a free-standing (100) film of 6 cation layers cut from monoclinic (P21/c) HfO2, with 2 × (O replaced by 2 F) on each face per 27 Å² cell
functional: r2SCAN+rVV10
remark: not checked against measurements
average nearest-neighbour bond length in cation plane 1 counted inwards from the surface (mean of upper and lower faces): 2.103 Å
average nearest-neighbour bond length in cation plane 2 counted inwards from the surface (mean of upper and lower faces): 2.138 Å
average nearest-neighbour bond length in cation plane 3 counted inwards from the surface (mean of upper and lower faces): 2.125 Å

a free-standing (011) film of 8 cation layers cut from polar orthorhombic (Pca21) Hf0.5Zr0.5O2, polar axis c, Hf and Zr in alternate planes, with 1 × (F⁻ added on the positive face and O replaced by F on the negative face) per 37 Å² cell
functional: r2SCAN+rVV10
remark: not checked against measurements
average bond distance in metal layer 1 counting from the positively polarised surface: 2.075 Å
average bond distance in metal layer 2 counting from the positively polarised surface: 2.134 Å
average bond distance in metal layer 3 counting from the positively polarised surface: 2.143 Å
average bond distance in metal layer 4 counting from the positively polarised surface: 2.140 Å
average bond distance in metal layer 5 counting from the positively polarised surface: 2.138 Å
average bond distance in metal layer 6 counting from the positively polarised surface: 2.137 Å

a free-standing (100) film of 4 cation layers cut from polar orthorhombic (Pca21) ZrO2, polar axis c, in-plane lattice relaxed, with areas as cut, bare
functional: r2SCAN+rVV10
remark: not checked against measurements
⟨d_bond⟩ in cation layer 1 from the higher-E_vac face: 2.069 Å
⟨d_bond⟩ in cation layer 2 from the higher-E_vac face: 2.139 Å
⟨d_bond⟩ in cation layer 3 from the higher-E_vac face: 2.130 Å
⟨d_bond⟩ in cation layer 4 from the higher-E_vac face: 2.063 Å

unsupported 4-cation-layer slab model of the rutile (P42/mnm) GeO2 (101) surface, without adsorbed species
functional: r2SCAN+rVV10
remark: not checked against measurements
average nearest-neighbour bond length in cation plane 1 counted inwards from the surface (mean of upper and lower faces): 1.812 Å
average nearest-neighbour bond length in cation plane 2 counted inwards from the surface (mean of upper and lower faces): 1.886 Å